Computed values

## 2H-WSe2, Sn-on-Se substitution, substitution level 1/16
vdW-DF-C09 results
remark: doubtful: it includes the strain energy of another functional's geometry
energy of substitution: 2.89 eV

## Ge1 Si5 (C2, monoclinic), neutral Si-on-Ge antisite, 48-atom cell, Ge-rich growth conditions
vdW-DF-cx results
remark: doubtful: it includes the strain energy of another functional's geometry
formation enthalpy: -0.10 eV

## Mo4 Ta5 V1 (P4/mmm, tetragonal)
r²SCAN results
average DOS within approximately ±0.2 eV of the Fermi level: 0.875 states/eV per atom

## As4 Hf3 Ti1(11-20) (P3m1, trigonal), slab thickness = 5.6 Å
GGA-PBEsol results
surface energy σ: 1.68 J m⁻²

## Y3Si (Pnma), (010) surface, 13.6 Å film
LDA results
E_vac − EF: 3.08 eV

## Li1 Rh1 S2 (P-3m1, trigonal)
PET-OMat-S (machine-learned potential) results
bulk modulus B: 74 GPa

## Cd5ZnS3Te3 (Cm), neutral S-on-Te antisite (site 3 of 3), 36-atom cell, from the pure elements
GGA-PBEsol results
formation enthalpy: -0.45 eV

## DyCu4Al8 (C2/m), Pd substituting for Cu, 1 in 8
GGA-PBEsol results
energy of substitution: -1.55 eV

## V3Ni2 (I4/mmm)
MACE-MPA-0 (machine-learned potential) results
lowest zone-centre optic mode frequency (negative when imaginary): 102.8 1/cm

## tolbachite (CuCl2) (C2/m), sheet, 5 layers
LDA results
average DOS within approximately ±0.2 eV of the Fermi level: 0.986 states/eV per atom
spin polarization near the Fermi level: -0.73 %
largest on-site spin moment: 0.045 Bohr magnetons

## Cd1 Hg3 Te5 Zn1 (R3m, rhombohedral), Bi-on-Te substitution (site 4 of 5), substitution level 1/20
r²SCAN results
energy of substitution: 1.85 eV

## Ga1 Pd5 Y1 (P4/mmm, tetragonal), neutral Y vacancy, 28-atom cell, chemical potentials of the pure elements
HSE results
remark: doubtful: it includes the strain energy of another functional's geometry
formation enthalpy: 5.82 eV